DFT results

| compound | space group | method | result |
|---|---|---|---|
| Ba3LuRu2O9 | P63/mmc | DFT (r2SCAN) | 1D u_rms(Ba) at 0 K 0.038 angstrom; 1D u_rms(Lu) at 0 K 0.028 angstrom; 1D u_rms(Ru) at 0 K 0.030 angstrom; 1D u_rms(O) at 0 K 0.060 angstrom |
| BaUO4 | Pbcm, #57 | DFT (r2SCAN) | 1D u_rms(Ba) at 0 K 0.038 angstrom; 1D u_rms(U) at 0 K 0.026 angstrom; 1D u_rms(O) at 0 K 0.063 angstrom |
| beta-NaFeO2-type MgSiN2 | - | DFT (r2SCAN) | 1D u_rms(Mg) at 0 K 0.049 angstrom; 1D u_rms(Si) at 0 K 0.038 angstrom; 1D u_rms(N) at 0 K 0.049 angstrom |
| ScGe2 | Cmcm | DFT (r2SCAN) | 1D u_rms(Sc) at 0 K 0.044 angstrom; 1D u_rms(Ge) at 0 K 0.043 angstrom |